Simulation summary

When U2SiO8·2H2O (space group Fddd) is calculated with DFT (r2SCAN), the highest phonon frequency is 3680 cm-1, the highest longitudinal phonon frequency at gamma is 3680 cm-1, the mean phonon frequency is 687 cm-1, the Debye temperature of the mean phonon frequency is 1319 K, the widest phonon gap is 2007 cm-1 and the zero point energy is 127.8 meV/atom.
When BaAg4Se3 (space group Cmcm) is calculated with DFT (r2SCAN), the electronic permittivity is 9.49, the refractive index is 3.08, the birefringence is 0.355, the reflectance below the gap is 0.260, the electronic polarisability is 34.2 Å³ per formula unit and the highest polar longitudinal frequency is 196 cm-1.
We ran DFT (r2SCAN) on SrCu2O3 (space group Cmmm) and found that its mean on site force constant (Sr) is 113 N/m, its mean on site force constant (Cu) is 239 N/m and its mean on site force constant (O) is 160 N/m.
When Cs2Pt3S4 (space group Fmmm) (temperature: 300 K) is calculated with r2SCAN+rVV10, the lattice thermal conductivity within one 100 nm grain (a) is 4.1 W/(m K), the lattice thermal conductivity within one 100 nm grain (b) is 3.6 W/(m K) and the lattice thermal conductivity within one 100 nm grain (c) is 0.43 W/(m K).
When Ba3HfIr2O9 (space group P63/mmc) is calculated with DFT (r2SCAN), the mean on site force constant (Ba) is 92 N/m, the mean on site force constant (Hf) is 332 N/m, the mean on site force constant (Ir) is 651 N/m and the mean on site force constant (O) is 190 N/m.
We ran DFT (r2SCAN) on Sr2LaPtO6 (space group P21/c) (at 300 K) and found that its frequency below which heat is carried in 100 nm grains (50%) is 58 cm-1 and its frequency below which heat is carried in 100 nm grains (90%) is 150 cm-1.
When SrAl2H2 (space group P-3m1) is calculated with r2SCAN+SOC (remark: The undoped crystal's own electrons and holes change the coefficient by 10 μV/K or more up to 10²⁰ per cm³ at 300 K, up to 10²⁰ at 600 K and up to 10²⁰ at 900 K, and the second set's often at heavier doping and lower temperature too. Those values, of which some even have their sign reversed, hang on the overlap, and on giving electrons and holes the same relaxation time. r2SCAN can close a real gap. HSE06 gives these bands no gap), the undoped Seebeck coefficient (300 K) is -18 μV/K, the undoped Seebeck coefficient (600 K) is -28 μV/K and the undoped Seebeck coefficient (900 K) is -32 μV/K.
When holes in C10H16Li4N2O10 (space group P-1) is calculated with r2SCAN+SOC (remark: The holes are so heavy that they may hop rather than move in bands, which the calculation assumes), the Seebeck coefficient at 900 K (doping 1e+18 per cm³) is 807 μV/K, the Seebeck coefficient at 900 K (doping 1e+19 per cm³) is 609 μV/K, the Seebeck coefficient at 900 K (doping 1e+20 per cm³) is 410 μV/K and the Seebeck coefficient at 900 K (doping 1e+21 per cm³) is 209 μV/K.